First-principles data

Formula & System & Functional & Remark & Result \\
\hline
the aqueous cleavage of the Si-F bond of Si(OH)3-F by OH⁻ & 6 further explicit waters, etchant at 1 mol/L, associative path & ωB97M-V/SMD//B3LYP-D4 & this method missed its lab check & Gibbs energy barrier at 25 °C (largest rise from the reactants or any minimum reached first) 58.7 kJ/mol; log10 of the Eyring rate per bond in s⁻¹ (25 °C, 1 mol/L of etchant) 2.5; log10 of the second-order Eyring rate constant per bond in L mol⁻¹ s⁻¹ (25 °C, dilute limit) 8.2 \\
aqueous cleavage of the Si-H bond of Si-H on the dimer of a nine-atom cage cut from Si(100) and capped with H (a cluster model of silicon) by water (helped by NH3) & 1 M etchant, 3 more waters treated explicitly, associative channel & r2SCAN-D4/SMD//B3LYP-D4 & this method missed its lab check & Gibbs energy barrier at 25 °C (largest rise from the reactants or any minimum reached first) 90.0 kJ/mol; log10 of the Eyring rate per bond in s⁻¹ (25 °C, 1 mol/L of etchant) -3.0 \\
Si–N bond cleavage in the silicon nitride cluster model Si(NHSiH$_3$)F$_2$-NHSiH$_3$ by F⁻ with NH$_4$⁺ in aqueous solution & 3 more H2O in the explicit shell, preassociated etchant at 1 mol/L, a further (second) alternative to the lowest route, associative & ωB97M-V/SMD//B3LYP-D4 & this method missed its lab check; ωB97M-V's Si-N barriers are far below those from measured etch rates & Gibbs energy barrier at 25 °C (largest rise from the reactants or any minimum reached first) 58.3 kJ/mol \\
water-phase oxidation of Si-H in SiH(NH$_2$)$_2$-H, a model cluster for hydrogen-rich nitride or for polysilazane, by H$_2$O$_2$ & microsolvated by 3 additional H2O, etchant at 1 M, multistep oxidative route, not the lowest identified & ωB97M-V/C-PCM//B3LYP-D4 & this method missed its lab check; probably too high, as this functional overestimates saddles with a long O-O bond & Gibbs energy barrier at 25 °C (largest rise from the reactants or any minimum reached first) 70.8 kJ/mol \\
aqueous cleavage of the Si-O bond of the silicon oxynitride cluster model Si(NH$_2$)$_3$-OSiH$_3$ by HF with H$_3$PO$_4$ & 1 M pre-complexed etchant, +3 explicit H2O, associative route & LC-ωPBE-D3(BJ)/SMD//B3LYP-D4 & this method missed its lab check; probably overstates the barrier, as another protonated group would leave first; a deeper minimum may come first, from which it would be higher & Gibbs energy barrier at 25 °C (largest rise from the reactants or any minimum reached first) 102.3 kJ/mol; log10 of the Eyring rate per bond in s⁻¹ (25 °C, 1 mol/L of preassociated etchant) -5.1 \\
OH⁻-induced splitting of SiF$_3$-NHBH$_2$ (SiBN model cluster) at its Si–N bond under aqueous conditions & 1 M etchant, 3 more waters treated explicitly, associative channel & ωB97M-V/SMD//B3LYP-D4 & this method missed its lab check; ωB97M-V's Si-N barriers are far below those from measured etch rates & Gibbs energy barrier at 25 °C (largest rise from the reactants or any minimum reached first) 98.8 kJ/mol; log10 of the Eyring rate per bond in s⁻¹ (25 °C, 1 mol/L of etchant) -4.5 \\
the aqueous cleavage of the Si-Si bond of SiH2F-SiH3 (a cluster model of silicon) by HF2⁻ with NH4⁺ & 3 further explicit waters, etchant at 1 mol/L, its parts already together, an alternative to the lowest path found, associative path & r2SCAN-D4/SMD//B3LYP-D4 & this method missed its lab check & Gibbs energy barrier at 25 °C (largest rise from the reactants or any minimum reached first) 68.6 kJ/mol \\
H$_3$PO$_4$-mediated Si–O bond scission in the SiO$_2$ model cluster SiF$_3$-OSiF$_3$ in water & 1 M etchant, 3 more waters treated explicitly, associative channel & r2SCAN-D4/SMD//B3LYP-D4 & this method missed its lab check & Gibbs energy barrier at 25 °C (largest rise from the reactants or any minimum reached first) 34.5 kJ/mol; log10 of the Eyring rate per bond in s⁻¹ (25 °C, 1 mol/L of etchant) 6.7 \\
attack of HF(aq) that breaks the Si–N bond of SiF$_3$-NHSiH$_3$ (a cluster representing silicon nitride) & 1 M etchant, 2 more waters treated explicitly, associative channel & ωB97M-V/C-PCM//B3LYP-D4 & this method missed its lab check; rough, as its top isn't a saddle; ωB97M-V's Si-N barriers are far below those from measured etch rates & Gibbs energy barrier at 25 °C (largest rise from the reactants or any minimum reached first) 46.5 kJ/mol; log10 of the Eyring rate per bond in s⁻¹ (25 °C, 1 mol/L of etchant) 4.6 \\
Ge-Si bond breaking by F⁻(aq) in SiGe modeled as a GeH$_2$(SiH$_3$)-SiH$_3$ cluster & 1 extra explicit H2O, 1 M etchant, direct path, no adduct & ωB97M-V/C-PCM//B3LYP-D4 & this method missed its lab check; with so few waters the barrier may be far off; ωB97M-V's barriers for Ge and SiGe are far above those from measured etch rates & Gibbs energy barrier at 25 °C (largest rise from the reactants or any minimum reached first) 128.9 kJ/mol; log10 of the Eyring rate per bond in s⁻¹ (25 °C, 1 mol/L of etchant) -9.8 \\
HF$_2$⁻/NH$_4$⁺ attack on the Si–N bond of Si(OSiH$_3$)(NH$_2$)$_2$–NHSiH$_3$ (SiON cluster model) in water & 3 extra explicit H2O, [preassociated etchant] = 1 M, associative alternative to the lowest-energy path found & ωB97M-V/SMD//B3LYP-D4 & this method missed its lab check; ωB97M-V's Si-N barriers are far below those from measured etch rates & Gibbs energy barrier at 25 °C (largest rise from the reactants or any minimum reached first) 77.6 kJ/mol \\
the aqueous cleavage of the Sn-O bond of SnF3-OSi(OH)3 (a cluster model of a silicate of Sn) by HF with H3O⁺ & 3 further explicit waters, etchant at 1 mol/L, its parts already together, a path on which the metal first binds the new group & ωB97M-V/C-PCM//B3LYP-D4 & this method missed its lab check; the metal has fewer neighbors than in many solids, so may react far more easily than its film; the metal may hold too few waters; ωB97M-V's barriers on metals are below measured ones; forms with a further bridge, which can be much lower, were left out & Gibbs energy barrier at 25 °C (largest rise from the reactants or any minimum reached first) 30.0 kJ/mol; log10 of the Eyring rate per bond in s⁻¹ (25 °C, 1 mol/L of preassociated etchant) 7.5 \\
the aqueous cleavage of the Si-O bond of Si(C6H5)(OH)2-OSiH3 (a cluster model of a low-k film or a silane's monolayer) by OH⁻ & 3 further explicit waters, etchant at 1 mol/L, associative path & r2SCAN-D4/SMD//B3LYP-D4 & this method missed its lab check & Gibbs energy barrier at 25 °C (largest rise from the reactants or any minimum reached first) 47.5 kJ/mol; log10 of the Eyring rate per bond in s⁻¹ (25 °C, 1 mol/L of etchant) 4.5 \\
Si-Si scission by HF$_2$⁻(aq) (Si model cluster: Si(SiH$_3$)(OH)$_2$-SiH$_3$) & 1 further explicit water, etchant at 1 mol/L, associative path & LC-ωPBE-D3(BJ)/SMD//B3LYP-D4 & this method missed its lab check; with so few waters the barrier may be far off & Gibbs energy barrier at 25 °C (largest rise from the reactants or any minimum reached first) 77.1 kJ/mol; log10 of the Eyring rate per bond in s⁻¹ (25 °C, 1 mol/L of etchant) -0.7 \\
H$_3$PO$_4$-mediated Si–O bond scission in the SiO$_2$ model cluster SiF$_3$-OSi(OH)$_3$ in water & 2 extra explicit H2O, [etchant] = 1 M, associative alternative to the lowest pathway found & PBE0-D3(BJ)/SMD//B3LYP-D4 & this method missed its lab check & Gibbs energy barrier at 25 °C (largest rise from the reactants or any minimum reached first) 56.2 kJ/mol \\
aqueous-phase H$_2$O$_2$/HF oxidation of the Si–Si bond in a SiH$_2$F-SiH$_3$ cluster representing silicon & +3 explicit H2O, [preassociated etchant] = 1 M, one-step oxidation & r2SCAN-D4/SMD//B3LYP-D4 & this method missed its lab check & Gibbs energy barrier at 25 °C (largest rise from the reactants or any minimum reached first) 39.4 kJ/mol; log10 of the Eyring rate per bond in s⁻¹ (25 °C, 1 mol/L of preassociated etchant) 5.9 \\
aqueous cleavage of the Ge-O bond of Ge(GeH3)2(OH)-OGeH3 (a cluster model of germanium's native oxide) by acid hydrolysis with H3O⁺ & 1 M etchant, 3 more waters treated explicitly, associative channel & r2SCAN-D4/SMD//B3LYP-D4 & this method missed its lab check & Gibbs energy barrier at 25 °C (largest rise from the reactants or any minimum reached first) 35.6 kJ/mol; log10 of the Eyring rate per bond in s⁻¹ (25 °C, 1 mol/L of etchant) 6.6 \\
the aqueous cleavage of the Si-O bond of SiF3-OTi(OH)3 (a cluster model of a silicate of Ti) by H3PO4 & 3 further explicit waters, etchant at 1 mol/L, associative path & LC-ωPBE-D3(BJ)/SMD//B3LYP-D4 & this method missed its lab check; the vibrations don't confirm a saddle; the metal has fewer neighbors than in many solids, so may react far more easily than its film; the metal may hold too few waters; forms with a further bridge, which can be much lower, were left out & Gibbs energy barrier at 25 °C (largest rise from the reactants or any minimum reached first) 52.2 kJ/mol; log10 of the Eyring rate per bond in s⁻¹ (25 °C, 1 mol/L of etchant) 3.7 \\
the aqueous cleavage of the Si-O bond of Si(OSiH3)(CH3)2-OSiH3 (a cluster model of a low-k organosilicate) by F⁻ & 3 further explicit waters, etchant at 1 mol/L, associative path & LC-ωPBE-D3(BJ)/SMD//B3LYP-D4 & this method missed its lab check & Gibbs energy barrier at 25 °C (largest rise from the reactants or any minimum reached first) 93.9 kJ/mol; log10 of the Eyring rate per bond in s⁻¹ (25 °C, 1 mol/L of etchant) -3.7 \\
attack of H$_3$PO$_4$ on Sn(CH$_3$)(OH)$_2$-OSn(OH)$_2$CH$_3$ (a cluster representing a tin-oxo resist) that breaks the Sn–O bond in water & extra explicit H2O: 3, etchant: 1 mol/L, path: alternative to lowest found, mechanism: metal binds incoming group first & ωB97M-V/SMD//B3LYP-D4 & this method missed its lab check; rough, as a constrained structure stands in for a saddle; the metal has fewer neighbors than in many solids, so may react far more easily than its film; the metal may hold too few waters; ωB97M-V's barriers on metals are below measured ones; forms with a further bridge, which can be much lower, were left out & Gibbs energy barrier at 25 °C (largest rise from the reactants or any minimum reached first) 26.2 kJ/mol \\
rupture of the Hf–O linkage of Hf(OSiH$_3$)$_2$(OH)–OSiH$_3$ (a molecular model of hafnium silicate) on reaction with HF in water & 3 additional explicit water molecules, 1 M etchant, pathway in which the metal first binds the incoming group & ωB97M-V/C-PCM//B3LYP-D4 & this method missed its lab check; the metal has fewer neighbors than in many solids, so may react far more easily than its film; the metal may hold too few waters; ωB97M-V's barriers on metals are below measured ones; forms with a further bridge, which can be much lower, were left out & Gibbs energy barrier at 25 °C (largest rise from the reactants or any minimum reached first) 62.1 kJ/mol; log10 of the Eyring rate per bond in s⁻¹ (25 °C, 1 mol/L of etchant) 1.9 \\
oxidation of the Si–H bond of SiH$_3$-H in aqueous H$_2$O$_2$/NH$_3$ solution & 3 additional explicit water molecules, 1 M preassociated etchant, stepwise oxidation & DLPNO-CCSD(T)/CBS//B3LYP-D4 plus ωB97M-V/SMD solvation & this method missed its lab check & Gibbs energy barrier at 25 °C (largest rise from the reactants or any minimum reached first) 105.8 kJ/mol; log10 of the Eyring rate per bond in s⁻¹ (25 °C, 1 mol/L of preassociated etchant) -5.7 \\
aqueous H$_3$O⁺ attack on the Si-O bond of the Si(OH)$_3$-OSi(CH$_3$)$_3$ cluster (silylated oxide or low-k film model) by acid hydrolysis & 1 M etchant, 3 more waters treated explicitly, associative channel & r2SCAN-D4/SMD//B3LYP-D4 & this method missed its lab check; probably too high, as the hydronium must stay beside the bond & Gibbs energy barrier at 25 °C (largest rise from the reactants or any minimum reached first) 85.4 kJ/mol; log10 of the Eyring rate per bond in s⁻¹ (25 °C, 1 mol/L of etchant) -2.2 \\
splitting of Si(OH)$_3$–CH$_3$ (a cluster mimicking low-k organosilica) at the Si–C bond by F⁻ in water & 1 further explicit water, etchant at 1 mol/L, associative path & ωB97M-V/C-PCM//B3LYP-D4 & this method missed its lab check; B3LYP-D4 and ωB97M-V disagree, so the saddle may be misplaced; with so few waters the barrier may be far off & Gibbs energy barrier at 25 °C (largest rise from the reactants or any minimum reached first) 135.3 kJ/mol; log10 of the Eyring rate per bond in s⁻¹ (25 °C, 1 mol/L of etchant) -10.9 \\
Si-O hydrolysis step in acidic wet etching of low-k OSG (modeled by the Si(CH$_3$)F$_2$-OSiH$_3$ cluster) with aqueous H$_3$O⁺ & 1 M etchant, 3 more waters treated explicitly, associative channel & ωB97M-V/C-PCM//B3LYP-D4 & this method missed its lab check; probably too high, as the hydronium must stay beside the bond & Gibbs energy barrier at 25 °C (largest rise from the reactants or any minimum reached first) 108.6 kJ/mol; log10 of the Eyring rate per bond in s⁻¹ (25 °C, 1 mol/L of etchant) -6.2 \\
water attack on cluster-modeled ScN (Sc(OH)F(H$_2$O)-NHSc(OH)$_2$(H$_2$O)) with Sc-N bond rupture in aqueous solution & 3 extra explicit H2O, pure water, hydrolysis reaction & ωB97M-V/C-PCM//B3LYP-D4 & this method missed its lab check; the metal has fewer neighbors than in many solids, so may react far more easily than its film; the metal may hold too few waters; ωB97M-V's barriers on metals are below measured ones; forms with a further bridge, which can be much lower, were left out & Gibbs energy barrier at 25 °C (largest rise from the reactants or any minimum reached first) 67.6 kJ/mol; log10 of the Eyring rate per bond in s⁻¹ (25 °C, in pure water) 1.0 \\
Sn–O bond cleavage in Sn(OH)$_3$-OSn(OH)$_3$ (SnO$_2$ cluster model) by HO$_2$⁻ in aqueous solution with the anion's O–O bond left intact & 3 additional explicit water molecules, 1 M etchant, pathway in which the metal first binds the incoming group & LC-ωPBE-D3(BJ)/SMD//B3LYP-D4 & this method missed its lab check; rough, as its top isn't a saddle; the metal has fewer neighbors than in many solids, so may react far more easily than its film; the metal may hold too few waters; ωB97M-V's barriers on metals are below measured ones; forms with a further bridge, which can be much lower, were left out & Gibbs energy barrier at 25 °C (largest rise from the reactants or any minimum reached first) 45.0 kJ/mol; log10 of the Eyring rate per bond in s⁻¹ (25 °C, 1 mol/L of etchant) 4.9 \\
H$_3$O⁺-mediated In–P bond hydrolysis in In(OH)$_2$(H$_2$O)–PH$_2$ (InP cluster model) in aqueous solution & reactants plus 2 explicit H2O, etchant conc. 1 M, hydrolysis route & LC-ωPBE-D3(BJ)/SMD//B3LYP-D4 & this method missed its lab check; the metal has fewer neighbors than in many solids, so may react far more easily than its film; the metal may hold too few waters; ωB97M-V's barriers on metals are below measured ones & Gibbs energy barrier at 25 °C (largest rise from the reactants or any minimum reached first) 71.0 kJ/mol; log10 of the Eyring rate per bond in s⁻¹ (25 °C, 1 mol/L of etchant) 0.3 \\
the aqueous oxidation of the Si-H bond of Si(GeH3)3-H (a cluster model of SiGe) by peracetic acid & 3 further explicit waters, etchant at 1 mol/L, an alternative to the lowest path found, multistep oxidation & PBE0-D3(BJ)/SMD//B3LYP-D4 & this method missed its lab check & Gibbs energy barrier at 25 °C (largest rise from the reactants or any minimum reached first) 125.5 kJ/mol \\
Ge–O bond breaking by H$_3$PO$_4$(aq) in the oxide of SiGe modeled as a Ge(OH)$_3$-OSiH$_3$ cluster & 1 M etchant, no further explicit water, associative path & ωB97M-V/SMD//B3LYP-D4 & this method missed its lab check & Gibbs energy barrier at 25 °C (largest rise from the reactants or any minimum reached first) 44.2 kJ/mol; log10 of the Eyring rate per bond in s⁻¹ (25 °C, 1 mol/L of etchant) 5.1; log10 of the second-order Eyring rate constant per bond in L mol⁻¹ s⁻¹ (25 °C, dilute limit) 5.1 \\
the aqueous oxidation of the Si-H bond of Si-H on the dimer of a nine-atom cage cut from Si(100) and capped with H (a cluster model of silicon) by H2O2 with HCl & 3 further explicit waters, etchant at 1 mol/L, its parts already together, one-step oxidation & ωB97M-V/C-PCM//B3LYP-D4 & this method missed its lab check; probably too high, as this functional overestimates saddles with a long O-O bond & Gibbs energy barrier at 25 °C (largest rise from the reactants or any minimum reached first) 133.6 kJ/mol; log10 of the Eyring rate per bond in s⁻¹ (25 °C, 1 mol/L of preassociated etchant) -10.6 \\
the aqueous cleavage of the Ge-Ge bond of GeH2(GeH3)-GeH3 (a cluster model of germanium) by water & no further explicit waters, etchant at 1 mol/L, direct path with no adduct & ωB97M-V/C-PCM//B3LYP-D4 & this method missed its lab check; ωB97M-V's barriers for Ge and SiGe are far above those from measured etch rates & Gibbs energy barrier at 25 °C (largest rise from the reactants or any minimum reached first) 201.8 kJ/mol; log10 of the Eyring rate per bond in s⁻¹ (25 °C, in pure water) -22.6 \\